{"compound": "AuCo2Si2", "space_group": "P4/mbm", "method": "HSE06", "remark": "doubtful: it includes the strain energy of another functional's geometry", "E_form [eV atom⁻¹]": -0.1}
{"compound": "AlNaS2", "space_group": "I-4m2", "method": "r²SCAN", "E_form [eV atom⁻¹]": -1.4}